Computed values

O-centered Hf₂O dangling bond near the monolayer WS₂–amorphous HfO₂ interface after H addition, 1.4 Å into the amorphous HfO2 from interface 2 by HSE06+D3(BJ) (remark: one site in one model; a lower structure may be missing; not checked against measurements) => binding energy (positive if bound) relative to interstitial H 5.6 Å into the amorphous HfO2 (Fermi level at the VBM of monolayer WS2) 0.84 eV, binding energy (positive if bound) relative to interstitial H 5.6 Å into the amorphous HfO2 (Fermi level at mid-gap of monolayer WS2) 0.84 eV, binding energy (positive if bound) relative to interstitial H 5.6 Å into the amorphous HfO2 (Fermi level at the CBM of monolayer WS2) 0.84 eV